{"formula": "CCo2MnSn", "sg": "P4/mmm", "case": "Pd-for-Co substitution (PdCo), on 1 of 12 sublattice sites", "xc": "hybrid DFT (HSE06)", "remark": "doubtful: it includes the strain energy of another functional's geometry", "energy of substitution [eV]": -0.31}
{"formula": "CaI3Tl", "case": "Hg-for-Tl substitution (HgTl) in a sheet, on 1 of 6 sublattice sites", "xc": "DFT (r2SCAN)", "energy of substitution [eV]": 1.69}
{"formula": "Ca3Mg4Sc", "sg": "P4/mmm", "case": "Ba-for-Ca substitution (BaCa) (next to 5 Ca, 8 Mg and 1 Sc), on 1 of 12 sublattice sites", "xc": "PET-OMat-S (machine-learned potential)", "energy of substitution [eV]": 0.28}
{"formula": "Hf3N4Ti", "sg": "C2/m", "case": "O-for-N substitution (ON) (site 1 of 5), on 1 of 24 sublattice sites", "xc": "DFT (PBEsol)", "energy of substitution [eV]": -1.19}
{"formula": "wurtz-stannite CdCu2S4Si", "case": "Hf-for-Cu substitution (HfCu), on 1 of 8 sublattice sites", "xc": "r2SCAN+rVV10", "remark": "doubtful: it includes the strain energy of another functional's geometry", "energy of substitution [eV]": 1.74}
{"formula": "Ga6AlAs4Sb3", "sg": "P1", "case": "Sn substituting for As (site 2 of 4), 1 in 8", "xc": "DFT (r2SCAN)", "energy of substitution [eV]": 1.41}
{"formula": "Al2GaY", "sg": "P4/mmm", "case": "In-for-Al substitution (InAl), on 1 of 16 sublattice sites", "xc": "DFT (r2SCAN)", "energy of substitution [eV]": 0.05}
{"formula": "anti-ReO3-type NNa3", "case": "P-for-N substitution (PN), on 1 of 8 sublattice sites", "xc": "PBEsol+D3(BJ)", "remark": "doubtful: it includes the strain energy of another functional's geometry", "energy of substitution [eV]": -1.39}
{"formula": "Cd2S2SeSn", "sg": "P3m1", "case": "As-for-Se substitution (AsSe), on 1 of 4 sublattice sites", "xc": "WC", "remark": "doubtful: it includes the strain energy of another functional's geometry", "energy of substitution [eV]": 0.99}
{"formula": "GeSeSn2Te2", "sg": "P3m1", "case": "Bi-for-Se substitution (BiSe) (next to 6 Sn), on 1 of 6 sublattice sites", "xc": "DFT (LDA)", "remark": "doubtful: it includes the strain energy of another functional's geometry", "energy of substitution [eV]": 1.24}
{"formula": "enargite-type Cu3PSe4", "case": "Co-for-Cu substitution (CoCu) (site 2 of 2), on 1 of 12 sublattice sites", "xc": "SOGGA11", "remark": "doubtful: it includes the strain energy of another functional's geometry", "energy of substitution [eV]": 0.37}
{"formula": "rhombohedral BiBaO3", "case": "aluminum-for-bismuth substitution (site 1 of 2), 1 in 8", "xc": "DFT (PBEsol)", "energy of substitution [eV]": -3.32}
{"formula": "Al2Ga8Zn", "sg": "Cmmm", "case": "Hg-for-Al substitution (HgAl), on 1 of 6 sublattice sites", "xc": "MACE-MPA-0 (machine-learned potential)", "remark": "doubtful", "energy of substitution [eV]": 0.23}
{"formula": "hexagonal BaO3Ti", "sg": "P6_3/mmc", "case": "S-for-O substitution (SO) (site 1 of 2), on 1 of 18 sublattice sites", "xc": "DFT (r2SCAN)", "energy of substitution [eV]": 3.60}
{"formula": "roquesite (CuInS2)", "case": "Hf-for-In substitution (HfIn), on 1 of 8 sublattice sites", "xc": "DFT (r2SCAN)", "energy of substitution [eV]": -0.84}
{"formula": "MgS5SeZn5", "sg": "P3m1", "case": "Te-for-Se substitution (TeSe), on 1 of 4 sublattice sites", "xc": "hybrid DFT (HSE06)", "remark": "doubtful: it includes the strain energy of another functional's geometry", "energy of substitution [eV]": 0.93}
{"formula": "Ta5Te2", "case": "Sb substituting for Ta (next to 13 Ta and 1 Te) in a sheet, 1 in 20", "xc": "DFT (r2SCAN)", "remark": "doubtful", "energy of substitution [eV]": 0.71}
{"formula": "PtSSe", "case": "I-for-Se substitution (ISe) (site 3 of 4) in a sheet, on 1 of 12 sublattice sites", "xc": "r2SCAN+SOC", "remark": "doubtful: it includes the strain energy of another functional's geometry", "energy of substitution [eV]": 1.16}
{"formula": "SnSiGe2", "sg": "Pmc21", "case": "Sb substituting for Sn (site 1 of 2), 1 in 8", "xc": "vdW-DF3-opt1", "remark": "doubtful: it includes the strain energy of another functional's geometry", "energy of substitution [eV]": 0.52}
{"formula": "Ge3Si", "sg": "R-3", "case": "Mn-for-Si substitution (MnSi), on 1 of 16 sublattice sites", "xc": "DFT (LDA)", "remark": "doubtful: it includes the strain energy of another functional's geometry", "energy of substitution [eV]": 0.96}
{"formula": "Cs2AgNbS4", "sg": "P-1", "case": "Cd substituting for Ag, 1 in 4", "xc": "r2SCAN+rVV10", "remark": "doubtful: it includes the strain energy of another functional's geometry", "energy of substitution [eV]": 0.66}
{"formula": "AgAlO4Zn2", "sg": "I-42m", "case": "F-for-O substitution (FO), on 1 of 20 sublattice sites", "xc": "DFT (PBEsol)", "energy of substitution [eV]": -0.26}
{"formula": "MgCdHg2Se4", "sg": "I-42m", "case": "Ga substituting for Cd, 1 in 4", "xc": "PET-MAD-S 1.6 (machine-learned potential)", "energy of substitution [eV]": 0.17}
{"formula": "Ta4W3Ir", "sg": "Pmmm", "case": "Ti substituting for Ta (next to 2 Ir and 6 W), 1 in 16", "xc": "hybrid DFT (HSE06)", "energy of substitution [eV]": 0.05}